Simulation summary

C (Fd-3m), (111) cleavage with Li occupying interstitial sites on the fracture plane, 4.56 Li per nm² or 1 per 4 primitive cells of the plane, neutral cell, cut between atomic planes 1.54 Å apart / r2SCAN (remark: on a k-mesh that may miss the band edges) / calculated energy gap Eg with the separation across the cleavage plane rigidly increased by 2.2 Å 0.00 eV
ZnO (P63mc), wurtzite structure, under a constant hydrostatic pressure of 8 GPa, in tension along [0001], other stresses relaxed, stress and strain counted from the hydrostatic state / HSE06 on r2SCAN geometries (remark: on a coarse k-mesh that may miss the band edges) / Eg at the highest stress reached with r2SCAN 1.13 eV
BaSnO3 (Pm-3m), cubic perovskite structure, in tension along [100], other stresses relaxed / r2SCAN (remark: on a k-mesh that may miss the band edges; past the first instability in r2SCAN) / calculated E_gap (tensile strain = 7.5%) 1.01 eV / calculated E_gap (tensile strain = 10%) 0.87 eV / calculated E_gap (tensile strain = 12.5%) 0.75 eV / calculated E_gap (tensile strain = 15%) 0.64 eV / calculated E_gap (tensile strain = 17.5%) 0.52 eV / calculated E_gap (tensile strain = 20%) 0.41 eV
SiO2 (P41212), cleavage on the (101) plane, α-cristobalite structure, cut between atomic planes 0.43 Å apart, with O outermost on both sides / r2SCAN (remark: on a k-mesh that may miss the band edges) / calculated energy gap Eg with the separation across the cleavage plane rigidly increased by 1.4 Å 1.06 eV / calculated energy gap Eg with the separation across the cleavage plane rigidly increased by 1.9 Å 0.48 eV / calculated energy gap Eg with the separation across the cleavage plane rigidly increased by 2.6 Å 0.15 eV / calculated energy gap Eg with the separation across the cleavage plane rigidly increased by 3.6 Å 0.04 eV
GeTe (R3m), polar rhombohedral structure, in tension along [2-1-10], other stresses relaxed / r2SCAN (remark: on a k-mesh that may miss the band edges) / calculated E_gap (tensile strain = 0%) 0.59 eV / calculated E_gap (tensile strain = 1%) 0.54 eV / calculated E_gap (tensile strain = 2.5%) 0.45 eV
InP (F-43m), periodically ordered alloy containing 1 Si_In per 8 In lattice sites, neutral In7SiP8 cell of symmetry F-43m, in shear on (111) along [11-2], other stresses relaxed / r2SCAN (remark: on a k-mesh that may miss the band edges) / calculated bandgap Eg under 37.1% shear deformation (lowest empty minus highest filled level, zero when the guest atom adds free electrons or holes) 0.00 eV / calculated bandgap Eg under 38.5% shear deformation (lowest empty minus highest filled level, zero when the guest atom adds free electrons or holes) 0.00 eV / calculated bandgap Eg under 39.4% shear deformation (lowest empty minus highest filled level, zero when the guest atom adds free electrons or holes) 0.00 eV
AlSb (F-43m), in tension along [100], other stresses relaxed / HSE06 on r2SCAN geometries (remark: on a coarse k-mesh that may miss the band edges) / Eg at the highest stress reached with r2SCAN 0.00 eV
InAs (F-43m), in shear on (001) along [110], other stresses relaxed / r2SCAN (remark: on a coarse k-mesh that may miss the band edges) / Eg at the highest stress reached with r2SCAN 0.00 eV
InSb (F-43m), in shear on (111) along [11-2], other stresses relaxed / r2SCAN (remark: on a coarse k-mesh that may miss the band edges) / Eg at the highest stress reached with r2SCAN 0.11 eV
MgAl2O4 (Fd-3m), brittle cleavage parallel to the (111) crystallographic plane, spinel structure, cut between atomic planes 0.58 Å apart, with Mg outermost on one side and Al on the other / r2SCAN (remark: on a k-mesh that may miss the band edges) / calculated energy gap Eg with the separation across the cleavage plane rigidly increased by 0.15 Å 5.85 eV / calculated energy gap Eg with the separation across the cleavage plane rigidly increased by 0.3 Å 5.30 eV / calculated energy gap Eg with the separation across the cleavage plane rigidly increased by 0.45 Å 4.64 eV / calculated energy gap Eg with the separation across the cleavage plane rigidly increased by 0.6 Å 3.90 eV / calculated energy gap Eg with the separation across the cleavage plane rigidly increased by 0.8 Å 2.89 eV / calculated energy gap Eg with the separation across the cleavage plane rigidly increased by 1.05 Å 1.71 eV
GaAs (F-43m), periodically ordered alloy containing 1 P_As per 8 As lattice sites, neutral Ga8As7P cell of symmetry F-43m, in shear on (111) along [11-2], other stresses relaxed / HSE06 on r2SCAN geometries (remark: on a coarse k-mesh that may miss the band edges) / Eg at the highest stress reached in r2SCAN (highest filled to lowest empty state, 0 if the impurity supplies carriers) 0.00 eV
AlAs (F-43m), in tension along [211], other stresses relaxed / HSE06 on r2SCAN geometries (remark: on a coarse k-mesh that may miss the band edges) / Eg at the highest stress reached with r2SCAN 0.78 eV